Simulation summary

DFT (r2SCAN) gives a free-standing (110) nanofilm (thickness 1.13 nm) of Al (#225) (8 atomic layers thick, [1-10] transport at 300 K, states projected onto atom-centered spheres) a G_layer/G_total (ballistic, layer 5 from the top) of 12.0 % and a G_layer/G_total (ballistic, layer 6 from the top) of 11.5 %.
DFT (PBEsol) predicts that a freestanding [100]-oriented nanowire, 0.59 nm in diameter, of Ni (#225) (longitudinal transport at 300 K, 9 atoms per period, from projections onto atom-centered spheres) (remark: very sensitive to the Fermi level) has a relative contribution of under-coordinated atoms to the ballistic conductance of 89.0 %.
DFT (r2SCAN) predicts that a free-standing (112) nanofilm (thickness 0.66 nm) of NbP (#109) (6 atomic layers thick, different top and bottom surfaces, ordered adsorption of O (3.4 atoms/nm²) on the Nb-terminated top only, conduction along [1-10] at 300 K, resolved by projecting onto atom-centered spheres) has a relative contribution of atomic layer 6 from the top (phosphorus) to the ballistic conductance of 2.7 %.
DFT (r2SCAN) gives a free-standing 0.79 nm diameter [110] nanowire of OsSi (Pm-3m) (16 atoms per repeat, as Os8Si8, 300 K, current along the wire, by projection on atomic spheres) (remark: magnetic here, unlike the bulk, perhaps spuriously) a relative contribution of under-coordinated atoms to the ballistic conductance of 99.0 %.